Computed values

Task: estimate the r2SCAN result for a substitutional Bi impurity at the Sn site (Bi(Sn)) in hexagonal Mn3Sn in P6_3/mmc (1 in 6).
Answer: density of states within about 0.4 eV of the Fermi energy 0.968 states/eV per atom, DOS spin polarization near EF -12.28 %, net spin magnetisation per cell 47.79 μB and maximum site-projected spin moment 2.775 μB

Q: What does r2SCAN+D3(BJ) give for a neutral missing O atom (v(O)) in monoclinic NbOBrI2 in C2 (30-atom cell)?
A: The mean radial displacement of the defect's first coordination shell (positive outward) is 0.209 angstrom and the maximum host-atom displacement Δr_max is 0.392 angstrom.

Q: What does r2SCAN-L give for hexagonal Sc3RhAl3Si2 in P-62m?
A: The density of states within about 0.4 eV of the Fermi energy is 0.354 states/eV per atom.

Q: What does LDA give for a substitutional Zn impurity at the W site (Zn(W)) in tetragonal W2B (ditungsten boride) in I4/mcm (1 in 16)?
A: The density of states within about 0.4 eV of the Fermi energy is 0.495 states/eV per atom.